Calculated properties

The neutral point defect Va_Ga (site 2 of 2) in intermetallic VFe4Ga3 in No. 139 (periodic cell with 32 atoms) was studied in GGA-PBEsol, where its N(E) within ~0.4 eV of EF equals 0.874 states/eV per atom, its spin polarisation near the Fermi level equals -34.11 %, its net spin magnetic moment per cell equals 8.537 μB and its maximum site-projected spin moment equals 1.604 μB.

A neutral Ni interstitial in Ni5Ge3 in P63/mcm (32-atom cell) was studied in HSE, where its N(E) within ~0.4 eV of EF equals 0.298 states/eV per atom.

Within r²SCAN, the point defect In_Sc in scandium titanium tin nitride (Sc2TiSnN) in No. 123 (1/12 substitution) is found to have an a-axis lattice constant of 4.528 Å, a lattice constant c of 4.105 Å, a ⟨dNN⟩ (dopant site, 2-fold coordination) of 2.366 Å and a volume change per atom of 1.179 %.

Within r2SCAN+D3(BJ), the point defect In_Zn in intermetallic Mg5Zn4 in No. 139 (1/12 substitution) is found to have a N(E) within ~0.4 eV of EF of 0.313 states/eV per atom.

Zr substituting for Ti in TiMoCu in P4/nmm (1 in 8) was studied in HSE12, where its N(E) within ~0.4 eV of EF equals 0.360 states/eV per atom.

hafnium titanium molybdenum nitride (Hf3Ti3Mo2N8) in No. 10 was studied in SOGGA, where its N(E) within ~0.4 eV of EF equals 0.466 states/eV per atom.

Within LAK, indium gallium niobium oxide (InGaNb2O8) in No. 3 (remark: doubtful: it includes the strain energy of another functional's geometry) is found to have a mixing energy relative to InNbO4 and GaNbO4 in the P2/c structure of 15.24 meV/atom.

Within r²SCAN, the (10-10) surface of magnesium indium phosphide (MgIn2P2) in No. 194 (film thickness 6.8 Å) is found to have a N(E) within ~0.2 eV of EF of 0.785 states/eV per atom.

The point defect Ni_Au (site 2 of 3) in strontium gold copper silicide (Sr2Au4CuSi3) in No. 115 (1/12 substitution) was studied in GGA-PBEsol (remark: doubtful: it relaxed to a cell whose proportions differ from the given one's by over 8%), where its N(E) within ~0.4 eV of EF equals 0.373 states/eV per atom.

Within r²SCAN, the point defect Hg_In in As4 B1 Ga2 In1 in No. 160 (1/4 substitution) is found to have an a-axis lattice constant of 3.915 Å, a lattice constant c of 39.34 Å, a ⟨dNN⟩ (dopant site, 4-fold coordination) of 2.569 Å and a volume change per atom of -0.610 %.

Within DD-PBE0, the neutral point defect Vac_O in cadmium oxide in No. 87 (periodic cell with 24 atoms) is found to have a calculated width of the largest electronic gap close to EF of 2.299 eV and a calculated energy gap between occupied and unoccupied states of 2.299 eV. When undoped CdO (phase not stated) is measured, the band gap is 0.84 eV (100 K, indirect, thermoreflectance).

a (100)-oriented S1 Se2 Te2 Zn5 surface in No. 119 (film thickness 8.2 Å) was studied in HISS+SOC, where its calculated band gap equals 2.70 eV.

The neutral point defect N_i in magnesium rhodium germanide (MgRh4Ge6) in No. 121 (33-atom cell, μi = μi(pure element)) was studied in GGA-PBEsol, where its formation energy E_f equals 1.50 eV.

The (001) surface of hafnium zirconium cobalt arsenide (HfZrCoAs) in No. 11 (film thickness 14.0 Å) was studied in HISS, where its WF equals 2.52 eV.

intermetallic Ca3Ag2Zn in No. 123 was studied in MGGAC, where its N(E) within ~0.2 eV of EF equals 0.726 states/eV per atom.

Within HSE, the neutral point defect Vac_O (site 8 of 8) in Cd4 Ge1 O16 Sn5 in No. 2 (periodic cell with 26 atoms) is found to have a calculated width of the largest electronic gap close to EF of 1.879 eV and a calculated energy gap between occupied and unoccupied states of 1.879 eV.

The (11-20) surface of niobium gold aluminum carbide (Nb4AuAlC2) in No. 187 (film thickness 4.7 Å) was studied in r²SCAN, where its WF equals 3.78 eV.

The neutral point defect Ga_Sb (site 2 of 6) in indium gallium antimonide (InGa7Sb8) in No. 25 (periodic cell with 32 atoms) was studied in r²SCAN, where its average outward movement of the atoms coordinating the defect site equals -0.162 Å and its maximum atomic displacement in the host lattice equals 0.221 Å.

Within r²SCAN, the point defect Ni_Ge in D019 Mn3Ge (1/6 substitution) is found to have an a-axis lattice constant of 5.398 Å, a lattice constant c of 4.318 Å, a ⟨dNN⟩ (dopant site, 12-fold coordination) of 2.689 Å and a volume change per atom of -3.028 %.

samarium aluminum carbide (Sm3AlC) in No. 221 was studied in GGA-PBEsol, where its N(E) within ~0.4 eV of EF equals 4.287 states/eV per atom, its spin polarisation near the Fermi level equals 75.95 % and its maximum site-projected spin moment equals 5.295 μB.

Pd2Zn3Al2 in C2/m was studied in r²SCAN, where its a-axis lattice constant equals 8.789 Å, its b lattice parameter equals 3.583 Å, its lattice constant c equals 6.328 Å, its D_calc equals 7.753 g/cm3, its mean distance to the closest neighbouring atom equals 2.637 Å and its conventional unit cell angle β equals 95.59 degrees.

Within WC, a (010)-oriented Ag1 In1 Se1 Te1 surface in No. 9 (film thickness 13.3 Å) is found to have an E_vac − E_CBM of 4.35 eV.

Within r²SCAN, a neutral Al vacancy (site 1 of 2) in Y5InAl4 in P4/mmm (40-atom cell) is found to have an average outward movement of the atoms coordinating the defect site of -0.070 Å and a maximum atomic displacement in the host lattice of 0.103 Å.

The point defect Ge_Al (site 2 of 3) in indium gallium aluminum phosphide (InGaAl3P5) in No. 1 (1/12 substitution) was studied in HSE, where its calculated width of the largest electronic gap close to EF equals 1.909 eV and its calculated energy gap between occupied and unoccupied states equals 0.000 eV.

The neutral point defect Vac_Ag (site 1 of 2) in chromium silver sulfide (CrAg3S4) in No. 121 (32-atom cell, μi = μi(pure element)) was studied in r²SCAN, where its formation energy E_f equals 0.87 eV.

W substituting for Zr in Zr2Fe2In in P4/mbm (1 in 12) was studied in HISS (remark: doubtful: the cells may be in different spin or electronic states, so their differences needn't come from the stated change), where its N(E) within ~0.4 eV of EF equals 0.405 states/eV per atom, its spin polarisation near the Fermi level equals 2.83 %, its net spin magnetic moment per cell equals 25.34 μB and its maximum site-projected spin moment equals 3.155 μB.

Within HISS, a (101)-oriented intermetallic V5Cr4Ni surface in No. 123 (film thickness 8.5 Å) (remark: doubtful: it includes the strain energy of another functional's geometry) is found to have a γ_surf of 3.12 J m-2.

Within GGA-PBEsol, intermetallic TaW4Mo5 in No. 123 is found to have a Voigt–Reuss–Hill shear modulus of 136.7 GPa, a Hill Young's modulus EH of 354.6 GPa, a c11 of 506.7 GPa, a c12 of 187.4 GPa, a c13 of 180.7 GPa and a c33 of 504.2 GPa.

Within GGA-PBEsol, Ba2PtPdGa6 in R-3m is found to have a c33 of 135.6 GPa, a c44 of 42.95 GPa, a Poisson's ratio (Hill) of 0.282, a polycrystalline longitudinal sound velocity of 4.075 km/s, a transverse wave speed cT in a polycrystalline solid of 2.245 km/s and a Debye characteristic temperature from elastic data of 265.9 K.

The point defect Be_Si (site 2 of 2) in coesite (silica) in No. 15 (1/8 substitution) was studied in GGA-PBEsol, where its substitution energy equals 6.18 eV.

lithium mercury indium sulfide (Li3Hg2In3S8) in No. 81 was studied in r²SCAN, where its volume per atom equals 23.6 Å³/atom.

Within GGA-PBEsol, a (110) film of intermetallic Ca2Pd3 (thickness ≈ 9 Å, La substituted for the outermost Ca) is found to have a mean distance to the closest neighbouring atom of 2.690 Å, a vertical distance between the top and bottom atoms of 7.839 Å and a separation between a replacement atom and the closest atom in the rest of the thin film of 2.665 Å.